Computed values

When Al₂Ga₃In₂Sb₇ in No. 44 is calculated with LDA, the calculated energy of the lowest unoccupied state relative to the highest occupied state is 0.021 eV. We ran HSE06 on the neutral tin vacancy (V_Sn) in Sr2PbO4-type Cd₂O₄Sn (28-atom cell, chemical potentials of the pure elements) (remark: doubtful: it includes the strain energy of another functional's geometry) and found that its formation enthalpy is 11.6 eV. We ran HSE06 on a (1 0 0) slab of GeYZr in No. 129 (thickness t = 16.5 Å) and found that its E_vac − EF is 3.6 eV. We ran r2SCAN+D3(BJ) on P substituting for S in Mo2SSe2Te in P-6m2 (12.5% P) and found that its a is 3.328 Å, its lattice parameter c is 26.06 Å, its average nearest-neighbor distance at the 3-coordinate dopant site is 2.439 Å and its relative variation of the volume per atom is -0.353 %.